Simulation summary

[HSE06] In6AlAs6Sb (R3m): formation energy = -0.35 eV/atom
[PBEsol] BaCdF4 (No. 63): formation energy = -2.96 eV/atom